First-principles data

HCOO* → HCO* + O* on Mo(321) | RPBE//rev-vdW-DF2 | activation barrier from the adsorbed reactant 0.86 eV
reaction GeH$_2$(GeH$_3$)(g) + e⁻ → GeH$_2$(g) + GeH$_3$⁺(g) + 2e⁻ | B2GP-PLYP-D3(BJ)//ωB97X-D3(BJ) (remark: not checked against measurements) | thermochemical threshold energy at 0 K 9.90 eV
the aqueous cleavage of the Ga-As bond of Ga(OH)2(H2O)-AsH2 (a cluster model of GaAs) by H3PO4, 6 further explicit waters, etchant at 1 mol/L, a path on which the metal first binds the new group | ωB97M-V/C-PCM//B3LYP-D4 (remark: this method missed its lab check; a structure keeps a stray imaginary mode; includes the metal's uptake of water; the metal may hold too few waters) | Gibbs energy of the product complex relative to the separated reactants (25 °C) -30.6 kJ/mol
a-Si$_3$N$_4$ surface model with 4.3 NH$_2$ sites and 4.3 NH sites per nm², etch step (*N)SiF3 + HF(g) + NH3(g) → *NH + NH3(g) + SiF4(g) (HF breaking the last Si-N back bond, with NH3 as the proton's relay; once the site has reacted with 2 HF; the site also has a dative bond to *NH2), silicon atom with starting bonds of 1.61, 1.61 and 1.63 Å to fluorine and 1.73 and 2.15 Å to nitrogen, losing the 1.73 Å bond, 1.16 nm² simulation cell | HSE06-D3(BJ)//r2SCAN+rVV10 (remark: not checked against measurements; one patch of a glass that a learned potential made; one site of one small amorphous model; the surface is metastable, as it has a lower form) | co-adsorption energy of both molecules before reaction (negative if bound) -1.32 eV
free-standing (101) slab of polar orthorhombic (Pca21) Hf$_{0.5}$Zr$_{0.5}$O$_2$ with 8 cation layers, polarization along the c axis, alternating Hf/Zr layers, bare surfaces | r2SCAN on r2SCAN+rVV10 geometries (remark: not checked against measurements; includes the effect of the field from its faces' net charge) | excess energy per surface area (mean of both faces, relative to the crystal) 1.951 J/m² | energy relative to the bulk monoclinic (P21/c) phase 614.8 meV per cation
gas-phase dissociative electron attachment e⁻ + GeH2(PMe3) → GeH(PMe3) + H⁻ | r2SCAN-D4//ωB97X-D3(BJ) (remark: not checked against measurements) | thermochemical threshold energy at 0 K 2.18 eV
a-SiO$_2$ (4.1 OH/nm²), Mo(CO)6 adsorbed on a full inhibitor layer of 1,2,4-triazole (bound by triazole + OH* → C2H2N3* + H2O; 3.4 per nm²), less one molecule per cell,, 1.45 nm² surface unit cell | transition-state theory on ωB97M-V//r2SCAN+rVV10 (remark: not checked against measurements; one patch of a glass that a learned potential made; the slab has a lower form; with estimated vibrations) | Arrhenius activation energy of molecular desorption (250 °C) 0.63 eV | log10 of the rate constant of molecular desorption in s⁻¹ (150 °C) 8.8 | log10 of the rate constant of molecular desorption in s⁻¹ (250 °C) 10.3 | log10 of the rate constant of molecular desorption in s⁻¹ (350 °C) 11.3
Si(001)-(2×1):H surface, band of the bend of GeH bonded to three Si (2 modes per cell) at the reacting site before the step BH3(g) + H* → BH2* + H2(g) (at a surface Ge atom next to Si), 2.4 nm² supercell | DFT (PBEsol) (remark: not checked against measurements) | infrared intensity (per cell, field normal to the surface) 0.1 km/mol
pair of neutral Fe and Rb atoms in vacuum, collision treated classically, repulsive wall only, lowest state found, as a function of relative translational energy | scalar-relativistic LDA (remark: not checked against measurements) | momentum-transfer cross section (at 100 eV) 3.73 Å² | momentum-transfer cross section (at 300 eV) 2.36 Å² | momentum-transfer cross section (at 1000 eV) 1.31 Å² | momentum-transfer cross section (at 3000 eV) 0.661 Å²
free-standing (011) slab of monoclinic (P21/c) HfO$_2$ with 8 cation layers, ε$_{xx}$ = ε$_{yy}$ = +3%, clean slab | one-shot HSE06 on r2SCAN+rVV10 orbitals and geometries (remark: this method missed its lab check; the k-mesh can miss a band edge) | ionisation energy (from the bulk band edge, mean of both faces) 6.99 eV
cation-anion co-doped HfO$_2$ (Sc on 6.25% of metal sites, F on 3.12% of anion sites) in the antipolar orthorhombic Pbca phase, zero stress, one Hf$_{30}$Sc$_2$O$_{62}$F$_2$ special quasirandom structure (SQS) | HSE06 on r2SCAN+rVV10 geometries (remark: not checked against measurements) | energy relative to the polar Pca21 phase -11.8 meV per formula unit
CaHfO$_3$ perovskite, biaxially strained (110) film, ε = 0%, space group P$\bar{1}$, pseudo-cubic frame with a ≤ b | DFT (PBEsol) (remark: not checked against measurements) | lattice constant a 3.969 Å | lattice constant b 3.979 Å | lattice constant c 3.974 Å | volume per formula unit 62.76 Å³ | mean bond angle at the anions that join octahedra 145.9 degrees | largest deviation of a cell angle from 90° 0.9 degrees
perovskite SrTiO$_3$ with 1 Sr replaced by La and 1 Ti by Al in a supercell of 4 formula units, single-domain (001) film at 0 K, biaxial strain of -2%, lowest-energy atomic arrangement found, space group P2, pseudocubic basis with a ≤ b, constant-strain values | r2SCAN+rVV10 with PBEsol's Born charges and ε∞ (remark: this method missed its lab check; for one orientation of the dopants; r2SCAN+rVV10 missed a lab check of how strain shifts anatase's soft mode; omits the quantum motion that keeps real SrTiO3 non-polar) | polarization induced by 1 MV/cm (normal to the film, in the softer sense) 6.95 μC/cm² | energy density stored at 1 MV/cm (normal to the film, in the softer sense) 3.35 J/cm³
t-ZrO$_2$ (001) slab in vacuum (P42/nmc, 8 cation layers), pristine surface, indexed using lattice parameters 3.6, 3.6 and 5.2 Å | r2SCAN+rVV10 (remark: this method missed its lab check) | change from the bulk in the spacing between cation layers 1 and 2 (counted from the surface, mean of both faces) 1.7 % | change from the bulk in the spacing between cation layers 2 and 3 (counted from the surface, mean of both faces) 0.8 % | change from the bulk in the spacing between cation layers 3 and 4 (counted from the surface, mean of both faces) 0.3 % | change from the bulk in the spacing between cation layers 4 and 5 (counted from the surface, mean of both faces) 0.2 %
Mo(CH$_3$NCH$_2$)(a) → Mo(a) + CH$_3$NCH$_2$(a) on the (112) face of tetragonal MoSi$_2$ terminated by Si | rev-vdW-DF2 (remark: this method missed its lab check; no saddle was found on the path) | energy of the proposed path's top above the adsorbed reactant 1.45 eV
clean (110) facet of W, reaction [C2H3O2]* + Hf(NEtMe)4 → NEtMe* + [C2H3O2]Hf(NEtMe)3* (Hf(NEtMe)4 = tetrakis(ethylmethylamido)hafnium) at a full inhibitor layer of acetic acid (bound by AcOH → C2H3O2* + ½ H2; 7.4 per nm²), less one molecule per cell,, surface cell area 1.48 nm², p = 10 Pa | transition-state theory on optB88-vdW//r2SCAN+rVV10 (remark: not checked against measurements; from a constrained structure, not a true saddle; with estimated vibrations) | log10 of the rate constant of the reaction from the adsorbed state in s⁻¹ (250 °C) -32.2
single magnesium atom on free-standing graphene with a V6 hexavacancy (one ring), at its final position after adsorption | r2SCAN+rVV10 | Bader charge of Mg 1.61 e | Hirshfeld moment of Mg 0.00 μB | net spin moment 0 μB | shortest Mg-C distance 2.13 Å
gas-phase dissociative electron attachment e⁻ + SiH(NsBu2) → SiH + NsBu2⁻ | PBE0-D3(BJ)//ωB97X-D3(BJ) (remark: not checked against measurements) | thermochemical threshold energy at 0 K 3.14 eV
amorphous InGaZnO$_4$ quenched at 270 K/ps, O atom (bonded to 2 In and 1 Ga; 3.93 Å from the defect) at interstitial H (charge -1; as H on metal; nearest metals Zn at 1.7 Å, In at 1.9 Å, Zn at 2.6 Å, Ga at 2.8 Å and Ga at 3.0 Å) | LAK on r2SCAN geometries (remark: such values missed their lab check; a learned potential made the glass; usually not the lowest form at this charge) | quadrupole coupling C_Q of ¹⁷O 5.27 MHz
gaseous Ti(NH2)3⁻, singlet, anion of: triamidotitanium | ωB97X-D3(BJ) (remark: a ground state's spin is unsure; more diffuse functions might bind the anion more; the ion is at best metastable) | zero-point energy 1.901 eV
In substituting for one Al atom at a depth of 2.2 Å in Al/Rh-terminated RhAl(110) | RPBE on rescaled rev-vdW-DF2 geometries (remark: the same calculation in rev-vdW-DF2 missed its lab check on pure metals) | substitution energy (In taken from gaseous InH3 minus 3/2 H2, Al returned to solid Al) 0.29 eV | segregation energy (from the like site 4.3 Å deep, negative if this site is favored) -0.02 eV
solid Al2(C12H22N2Si2)(Me)4 (C12H22N2Si2 has SMILES C[Si](C)(C)[N-]c1ccccc1[N-][Si](C)(C)C), molecular crystal, space group P2/c, Z = 2 in the primitive cell | PBE0-D4//rev-vdW-DF2 (remark: the same calculation in rev-vdW-DF2 missed its lab check on differences between like compounds) | static sublimation energy (no vibrations) 104.1 kJ/mol | sublimation enthalpy at 298 K (estimated as the static energy minus 2RT) 99.2 kJ/mol | D4 dispersion part of the static sublimation energy 123.6 kJ/mol
fluorinated MgO (111) facet (13.1 bridging F/nm² before exchange) that has lost 2.2 O/nm² and gained 2 F for every O lost, reaction O(surface) + F2(g) → 2 F(surface) + 1/2 O2(g), surface unit cell of 0.92 nm² | rev-vdW-DF2//r2SCAN+rVV10 (remark: not checked against measurements; a rebuilt layer, which a real surface needn't reach) | mean reaction energy (from zero up to this coverage) -3.89 eV
amorphous indium gallium zinc oxide (In:Ga:Zn = 5:1:6 in atomic ratio) with interstitial oxygen, charge 0, as a peroxide ion, with O bonded to In at 2.17 Å, Zn at 2.21 Å, In at 2.55 Å, and O bonded to In at 2.13 Å, In at 2.38 Å, In at 2.41 Å | DFT (r2SCAN) (remark: a learned potential made the glass) | O-O bond length 1.502 Å | highest harmonic wavenumber of the defect's atoms, with the host held 842 cm-1 | mean Bader charge of that O -0.72 e
a-InZnO (In:Zn = 5:1), O atom (bonded to 2 In and 1 Zn; to 3 In and 1 Zn without the defect; 3.63 Å from the defect) at an O vacancy (charge +2; the missing O was bonded to 1 In and 2 Zn; nearest metals In at 2.4 Å, Zn at 2.4 Å, Zn at 2.7 Å, In at 3.6 Å and In at 3.7 Å) | DFT (r2SCAN) (remark: not checked against measurements; a learned potential made the glass; without the cell's charged background, about 0.2 eV higher per unit of positive charge; with the core hole its sign may differ) | initial-state O 1s binding-energy shift (relative to its element's mean in the defect-free film) -0.27 eV | initial-state O 1s binding-energy shift (relative to the same atom without the defect) -0.44 eV
polar orthorhombic Hf$_{0.5}$Zr$_{0.5}$O$_2$ with Ti substituting for 6.25% of the cations, 0% biaxially strained (111) film, disorder represented by a single Hf$_{15}$Zr$_{15}$Ti$_2$O$_{64}$ SQS, concerted polarization flip along the tetragonal pathway | r2SCAN+rVV10 (remark: this method missed its lab check; real films switch at far lower fields) | intrinsic coercive field from the path's steepest slope (forward) 12.3 MV/cm | intrinsic coercive field from the path's steepest slope (backward) 13.8 MV/cm
H_O (one H on an O site) in amorphous In-Ga-Zn oxide with In:Ga:Zn = 4:1:1, q = -1, H–In = 1.80 and 2.29 Å, nearest O at 2.74 Å from H | DFT (r2SCAN) (remark: a learned potential made the glass; this method's wavenumbers just missed their lab check) | highest harmonic wavenumber of H 1417 cm-1 | Bader charge of H -0.44 e
Ca3AuN in Pm-3m, crystal structure from r2SCAN | PBEsol + Boltzmann transport with a constant mean free path (remark: not checked against measurements) | transverse orbital magnetoresistance Δρ/ρ (averaged over three axes, with field times mean free path at 100 T nm) 0.71 % | transverse orbital magnetoresistance Δρ/ρ (averaged over three axes, with field times mean free path at 1000 T nm) 31 % | longitudinal orbital magnetoresistance Δρ/ρ (averaged over three axes, with field times mean free path at 100 T nm) 0.15 % | longitudinal orbital magnetoresistance Δρ/ρ (averaged over three axes, with field times mean free path at 1000 T nm) 3.7 %
gaseous trimethyl(methylcyclopentadienyl)platinum (Pt(MeCp)Me3), C atom (bonded to H, 2 C and Pt; C-C 1.41 to 1.43 Å, C-Pt 2.33 Å; one of 2 alike), isolated molecule | r2SCAN on r2SCAN+rVV10 geometries | Bader charge of C (ground state) -0.17 e | Bader charge of C (with the core hole, counting its charge) -1.22 e | range of the initial-state C 1s shifts over the like atoms (highest less lowest) 0.07 eV
L10 ZnPd, geometry optimized at the r²SCAN level | PBEsol + Boltzmann transport with a constant mean free path (remark: not checked against measurements) | transverse orbital magnetoresistance Δρ/ρ (averaged over three axes, with field times mean free path at 100 T nm) 0.71 % | transverse orbital magnetoresistance Δρ/ρ (averaged over three axes, with field times mean free path at 1000 T nm) 20 % | longitudinal orbital magnetoresistance Δρ/ρ (averaged over three axes, with field times mean free path at 100 T nm) 0.11 % | longitudinal orbital magnetoresistance Δρ/ρ (averaged over three axes, with field times mean free path at 1000 T nm) 2.6 %
the gas-phase silylation Nb(CH3O)5 + SiH4 → Nb(CH3O)4(SiH3) + CH3OH | ωB97M-V//ωB97X-D3(BJ) (remark: not checked against measurements) | reaction enthalpy at 298 K 115.2 kJ/mol | Gibbs energy of reaction at 100 °C and 1 bar 103.2 kJ/mol | Gibbs energy of reaction at 200 °C and 1 bar 99.9 kJ/mol | Gibbs energy of reaction at 300 °C and 1 bar 96.7 kJ/mol | Gibbs energy of reaction at 400 °C and 1 bar 93.5 kJ/mol
a-Al$_2$O$_3$ (7.2 OH/nm²), reaction MoF6 → MoF5* + F* at a full inhibitor layer of acetic acid (bound by AcOH + OH* → C2H3O2* + H2O; 5.4 per nm²), less one molecule per cell,, surface cell area 1.11 nm², p = 10 Pa | transition-state theory on rev-vdW-DF2//r2SCAN+rVV10 (remark: not checked against measurements; one patch of a glass that a learned potential made; the reference layer relaxed to a lower form; the slab has a lower form; with estimated vibrations) | log10 of the rate constant of the reaction from the adsorbed state in s⁻¹ (400 °C) -2.0